Computed values

Formula  Space group  System  Method  Ionization potential [eV]
Zr3SSe5  P31m  sheet, 2 layers  r²SCAN-L  5.9
K2MgGeS4  C2  (100) surface, 7.1 Å film  HSE  5.3